DFT results

r2SCAN+rVV10 predicts that a surface Ru atom (bonded to H and 9 Ru; 1.2 Å below the adsorbate-free surface's top heavy atom) beside the adsorbed product of the step ZnEt2 → ZnEt* + Et* on (2×2)-O_hcp/Ru(0001) at θ_O = 0.25 (surface coverage 0.99 nm⁻²) (remark: the product may have lower forms) has an internuclear distance of the ruthenium-hydrogen bond of 2.06 Å, a smallest bonded Ru–Ru distance of 2.57 Å and a longest Ru-Ru bond distance of 2.72 Å.